Task: estimate the r2SCAN+rVV10 result for LaMg2MnGaP4 (space group Pnma).
Answer: D_calc 3.51 g/cm3, decomposition energy (negative if stable) 93 meV atom⁻¹ and cohesion energy 4.01 eV per atom

Q: What does r²SCAN give for Ac5Rh2 (space group C2/c)?
A: The D_calc is 9.14 g/cm3, the decomposition energy (negative if stable) is 21 meV atom⁻¹, the cohesion energy is 4.57 eV per atom and the N(EF) is 1.02 per eV per atom.

Q: What does r2SCAN+U give for Co2V2O7 (space group C2/c)?
A: The D_calc is 3.73 g/cm3.

Q: What does r2SCAN+U give for Ni3VO4(AsO4) (space group C2/m)?
A: The D_calc is 5.18 g/cm3 and the decomposition energy (negative if stable) is -2 meV atom⁻¹.

Q: What does r²SCAN give for Cu2PdGeO5 (space group P2/m)?
A: The D_calc is 6.01 g/cm3, the decomposition energy (negative if stable) is 110 meV atom⁻¹, the cohesion energy is 4.31 eV per atom and the N(EF) is 0.14 per eV per atom.

Q: What does r²SCAN give for VTcO3 (space group R3c)?
A: The D_calc is 6.42 g/cm3, the decomposition energy (negative if stable) is 40 meV atom⁻¹, the cohesion energy is 5.95 eV per atom and the N(EF) is 0.06 per eV per atom.

Task: estimate the r²SCAN result for FeIrO3 (space group P6_3/mmc).
Answer: D_calc 9.00 g/cm3, decomposition energy (negative if stable) 168 meV atom⁻¹ and cohesion energy 5.16 eV per atom

Task: estimate the r2SCAN+rVV10 result for Sn4As2Se (space group Cmcm).
Answer: D_calc 6.54 g/cm3, decomposition energy (negative if stable) 34 meV atom⁻¹, cohesion energy 3.40 eV per atom and N(EF) 0.31 per eV per atom

Task: estimate the r2SCAN+rVV10 result for Nb2OTe2 (space group P4/mmm).
Answer: D_calc 5.34 g/cm3, decomposition energy (negative if stable) 140 meV atom⁻¹, cohesion energy 5.38 eV per atom and N(EF) 0.50 per eV per atom

Task: estimate the r2SCAN+rVV10 result for Pb3Se4 (space group C2/m).
Answer: D_calc 7.58 g/cm3, decomposition energy (negative if stable) 81 meV atom⁻¹, cohesion energy 3.37 eV per atom and N(EF) 0.02 per eV per atom

Task: estimate the r2SCAN+rVV10 result for Ge2Se5 (space group C2).
Answer: D_calc 4.77 g/cm3, decomposition energy (negative if stable) 15 meV atom⁻¹ and cohesion energy 3.33 eV per atom

Q: What does r²SCAN give for Sr3Au2O4 (space group Pnma)?
A: The D_calc is 7.12 g/cm3, the decomposition energy (negative if stable) is 50 meV atom⁻¹ and the cohesion energy is 4.67 eV per atom.

Task: estimate the r²SCAN result for Mg6Bi3Sb (space group R-3).
Answer: D_calc 4.78 g/cm3, decomposition energy (negative if stable) 40 meV atom⁻¹ and cohesion energy 2.29 eV per atom

Q: What does r2SCAN+rVV10 give for NiAlSb (space group Pmmn)?
A: The D_calc is 5.96 g/cm3, the decomposition energy (negative if stable) is 334 meV atom⁻¹, the cohesion energy is 3.93 eV per atom and the N(EF) is 0.41 per eV per atom.

Q: What does r²SCAN give for Nb4Mn2FeBe6 (space group R-3m)?
A: The D_calc is 6.15 g/cm3, the cohesion energy is 4.71 eV per atom and the N(EF) is 0.611 per eV per atom.

Q: What does r2SCAN+rVV10 give for ScNiAg3Bi3 (space group Pmm2)?
A: The D_calc is 9.87 g/cm3, the decomposition energy (negative if stable) is 56 meV atom⁻¹, the cohesion energy is 3.50 eV per atom and the N(EF) is 0.27 per eV per atom.

Q: What does r²SCAN give for SnGe5Si (space group R-3m)?
A: The D_calc is 5.02 g/cm3, the decomposition energy (negative if stable) is 51 meV atom⁻¹, the cohesion energy is 3.85 eV per atom and the N(EF) is 0.01 per eV per atom.

Task: estimate the r²SCAN result for SrMoO3 (space group P6_3/mmc).
Answer: D_calc 5.99 g/cm3, cohesion energy 5.79 eV per atom and N(EF) 0.254 per eV per atom
In experiments on SrMoO3 (cubic perovskite, Pm-3m), the density is 6.127 g/cm³ (theoretical density).

Q: What does r2SCAN+rVV10 give for YMoSbO7 (space group P2_12_12_1)?
A: The D_calc is 5.32 g/cm3, the decomposition energy (negative if stable) is 109 meV atom⁻¹ and the cohesion energy is 5.66 eV per atom.

Task: estimate the r2SCAN+U result for Ni3O4 (space group Cmmm).
Answer: D_calc 5.75 g/cm3

Task: estimate the r²SCAN result for Ag2CdSnSe4 (space group P-42m).
Answer: D_calc 5.65 g/cm3, decomposition energy (negative if stable) 8 meV atom⁻¹ and cohesion energy 2.93 eV per atom
Experiment gives Ag2CdSnSe4 (orthorhombic, Cmc21) a density of 5.821 g/cm³ (calculated from X-ray cell).

Q: What does r2SCAN+rVV10 give for Hg2ZnS3 (space group Cc)?
A: The D_calc is 6.70 g/cm3, the decomposition energy (negative if stable) is 35 meV atom⁻¹ and the cohesion energy is 2.52 eV per atom.

Task: estimate the r2SCAN+rVV10 result for SrMg2O3 (space group Immm).
Answer: D_calc 4.21 g/cm3, decomposition energy (negative if stable) 72 meV atom⁻¹ and cohesion energy 5.31 eV per atom

Task: estimate the r2SCAN+rVV10 result for ScInSe3 (space group P2/c).
Answer: D_calc 5.30 g/cm3, decomposition energy (negative if stable) 18 meV atom⁻¹ and cohesion energy 4.30 eV per atom